Computed values

r²SCAN ΔSCF on r²SCAN+rVV10 geometries predicts that a Si atom (bonded to 4 Br, and to 2 O of the surface) of intact adsorbed SiBr4 on amorphous HfO2 with 6.7 OH groups/nm² (adsorption density 0.84 nm⁻²) (remark: not checked against measurements; one small patch, and a learned potential made the glass; at best metastable, as a reacted form is lower) has a Si 2p3/2 chemical shift referenced to the silicon atom bonded to 4 Br in the free SiBr4 molecule of -2.21 eV, an initial-state part of BE(Si 2p3/2) − BE(2p3/2 of Si bonded to 4 Br in SiBr4 gas) of -1.15 eV and a screening contribution to the Si 2p3/2 binding energy shift with respect to Si bound to 4 Br atoms in gaseous SiBr4 of -1.06 eV. PBEsol ΔSCF on r²SCAN+rVV10 geometries predicts that a Si atom (in CH3Cl2Si; bonded to C and 2 Cl, and to O of the surface) of reacted SiMeCl3 (split into CH3Cl2Si (on O and Zr) and Cl (on Zr)) on clean (-111)-oriented monoclinic ZrO2 surface (adsorption density 0.75 nm⁻²) (remark: not checked against measurements; other products may be lower) has a core-level Si 2p3/2 binding-energy shift (relative to Si bonded to C and 3 Cl in gaseous SiMeCl3) of -1.14 eV.